Computed values

* KLiTa2O6 in R3: r2SCAN50 (remark: doubtful: the cell and its end members may not have kept one structure) energy of mixing ΔE_mix (reference states: LiTaO₃ and KTaO₃, both in space group R3c) 65.34 meV atom⁻¹